- scandium titanium bismuth antimonide Sc2Ti2BiSb (Cmcm, No. 63): r2SCAN+SOC (remark: doubtful: it includes the strain energy of another functional's geometry) energy relative to the I4mm order 3.195 meV/atom
- Mg6Co4ZnCdSi4 (Cm, No. 8), in the Mg6Ir4ZnCdSi4 lattice: r2SCAN density of states within about 0.4 eV of the Fermi level 0.472 states/eV per atom
- PtB2SiO6 (R-3, No. 148): AM05 density of states within about 0.2 eV of the Fermi level 0.950 states/eV per atom
- LiZrPtGa (F-43m): TASK mean electron mass 2.25 m_e